Calculated properties

DFT-r2SCAN gives orthorhombic GaSb₂Sm in C222₁, no. 20 (remark: 4f moments left out) a net moment of 0.00 μB per atom.
r²SCAN+rVV10 gives the (103) surface of MgZn3Se4 in I-42m a surface energy of 0.70 J/m².
r²SCAN+U predicts that the (110) surface plane of triplite FMn₂O₄P has a surface energy of 0.77 J/m².
r²SCAN+rVV10 gives monoclinic Cd₂Ge₂PSb₃ in C2, no. 5 a lattice thermal conductivity in its best direction at 300 K by the Boltzmann equation in r2SCAN of 4.41 W/(m K).